Formula & Case & Functional & Remark & Result \\
\hline
bond-switch-generated a-SiO$_2$ of normal density & reaction Si-O + HF → Si-F + H-O of one molecule with one Si-O bond, one site chosen for a low-lying TS, d(Si–O) = 1.64 Å, ∠Si–O–Si = 129°, 4 O on the attacked Si, 2 Si on the leaving O & r2SCAN+rVV10 & the glass is a bond-switching model & calculated band gap at Γ of the host cell before the molecule is added 6.28 eV; calculated Γ–Γ gap of the periodic cell at the reactant-complex geometry 6.28 eV; calculated zone-centre energy gap of the cell at the product geometry 6.28 eV \\
amorphous-phase Ta$_2$O$_5$ & reaction Ta-O + NH3 → Ta-NH2 + H-O of one molecule with one Ta-O bond, one site chosen for a low-lying TS, d(Ta–O) = 2.04 Å, ∠Ta–O–Ta = 110°, 6 O on the attacked Ta, 2 Ta on the leaving O & PBE0-D3(BJ) on r2SCAN+rVV10 geometries & a learned potential made the glass; the attacked bond doesn't fully break & calculated supercell bandgap at the Γ point in the transition state 4.79 eV; calculated zone-centre energy gap of the cell at the product geometry 5.31 eV \\
organosilicate glass (SiCOH) with CH2 as a quarter of its bridges (modelled as Si32C16O48H32) & reaction Si-C + NH3 → Si-NH2 + H-C of one molecule with one Si-C bond, at one 1.87 Å bond picked as typical, with the attacked Si bonded to 2 O and 2 C, and the leaving C to 2 H and 2 Si at angles of 108°, 108° and 120° to the bond & PBE0-D3(BJ) on r2SCAN+rVV10 geometries & the glass is a bond-switching model & calculated band gap at Γ of the host cell before the molecule is added 7.01 eV; calculated Γ–Γ gap of the periodic cell at the reactant-complex geometry 7.05 eV; calculated supercell bandgap at the Γ point in the transition state 5.24 eV; calculated zone-centre energy gap of the cell at the product geometry 6.95 eV \\
organosilicate glass (SiCOH) with two methyl groups to three Si (modelled as Si27C18O45H54) & reaction Si-CH3 + CH3OH → Si-OCH3 + CH4 of one molecule with one Si-CH3 bond, at one 1.83 Å bond picked for a low transition state, with the attacked Si bonded to 3 O and 1 C, and the leaving C to 3 H and 1 Si at angles of 111°, 111° and 111° to the bond & r2SCAN+rVV10 & the glass is a bond-switching model & calculated band gap at Γ of the host cell before the molecule is added 6.12 eV; calculated Γ–Γ gap of the periodic cell at the reactant-complex geometry 5.03 eV; calculated supercell bandgap at the Γ point in the transition state 5.03 eV; calculated zone-centre energy gap of the cell at the product geometry 5.67 eV \\